Computed values

As3Ga2In (Cc); r2SCAN+rVV10; ρ_calc: 5.46 g/cm³; signed distance to the hull of all other phases (positive above): 10 meV atom⁻¹; atomisation energy per atom: 3.38 eV/atom
SbSc5Se5 (C2/m); r²SCAN; ρ_calc: 4.87 g/cm³; signed distance to the hull of all other phases (positive above): 38 meV atom⁻¹; atomisation energy per atom: 4.97 eV/atom; total density of states (TDOS) at EF: 0.37 per eV per atom